First-principles data

With r²SCAN, we obtain for substitutional Mg on the Sc site in cubic Sc2O3 (lowest-energy configuration for each charge state) (remark: not checked against measurements) a relaxation volume for q = -1, E_F at the VBM of -1.0 Å^3, a relaxation volume ΔV_rel of the -1 charge state, Fermi energy at the conduction band edge of -2.3 Å^3, a change in formation energy per unit tensile biaxial strain in the (001) plane for charge state -1 with the Fermi level at the valence band maximum of 13 meV/%, a rate of change of the formation energy with uniaxial-stress tensile strain along [110], q = -1, Fermi energy at the valence band edge, lowest value over orientations of 1 meV/% and a max. dE_f/dε over orientations (uniaxial stress ∥ [110], tensile ε > 0, q = -1, E_F = E_VBM) of 9 meV/%. With r²SCAN+rVV10 in VASP, we obtain for SiH4 on Cl-terminated Si0.5Ge0.5(100)-(2×1), with one Cl per dimer atom (molecular adsorption, coverage 0.82 nm⁻²) (remark: not checked against measurements; one random arrangement of the alloy) an adsorption energy, defined as E(adsorbate/surface) − E(surface) − E(free adsorbate) of -0.14 eV. With r²SCAN+rVV10, we obtain for the reaction TiI4 → TiI3* + I* (opening one of the surface's Si-Si bonds) on Si(100)-(2×1), with one H on each dimer atom (1.18 nm² cell) (remark: not checked against measurements) a final-state energy with products adsorbed, relative to reactants at infinite separation of 0.58 eV. Calculations on atomic H adsorbed on Si-terminated CoSi2(111) precovered with 4.0 (Cp) per nm² (1.49 nm² cell) with RPBE//rev-vdW-DF2 (remark: the same calculation in rev-vdW-DF2 missed its lab check on clean surfaces) yield an E_f [reference species: H2(g)] of -0.33 eV.